Computed values

r2SCAN+rVV10 run on Ca3BN2I3 (R32) finished: average QTAIM charge of Ca = 1.54 e, average QTAIM charge of B = 2.14 e, average QTAIM charge of N = -2.20 e, average QTAIM charge of I = -0.78 e
r²SCAN run on Ag4Ga2Sr3 (#12) finished: average QTAIM charge of Sr = 1.37 e, average QTAIM charge of Ag = -0.83 e, average QTAIM charge of Ga = -0.39 e
r²SCAN run on CaP2Rh2 (#154) finished: average QTAIM charge of Ca = 1.46 e, average QTAIM charge of Rh = -0.34 e, average QTAIM charge of P = -0.38 e
r2SCAN+rVV10 run on MnTe3TlZr (#63) finished: average QTAIM charge of Tl = 0.51 e, average QTAIM charge of Mn = 0.79 e, average QTAIM charge of Zr = 1.65 e, average QTAIM charge of Te = -0.98 e